Simulation summary

- BeAs2 in P21/c, no. 14, (001) facet, film thickness 11.0 Å: DFT (PBEsol) E_vac − E_VBM 5.2 eV
- ordered HfS1.6Se0.4, neutral Se antisite on the S site (site 2 of 4) in a sheet, periodic cell with 30 atoms: HSE12s E_vac − E_VBM 6.8 eV